Calculated properties

[DFT (PBEsol)] ordered Al0.8Ga0.2N (space group No. 82): E_f = -1.3 eV atom⁻¹
[rSCAN] MnS4Y2 (space group No. 227), uniaxial [001] strain of +2%: harmonic mean of the directional hole effective masses = 0.513 m_e, maximum local spin moment = 4.372 Bohr magnetons
[WC] CsAuHgS2 (space group Cmme): volume = 26 Å3/atom
[optPBE-vdW] NbSn (space group No. 221): volume = 20 Å3/atom